Computed values

Q: What does PET-OMAD-S (machine-learned potential) give for ordered GaP0.6As0.4 (I-4m2)?
A: The bulk modulus is 72 GPa.

Q: What does DFT (r2SCAN) give for Mn3CrRu4 (Im-3m)?
A: The net spin moment is 1.4 μ_B/atom.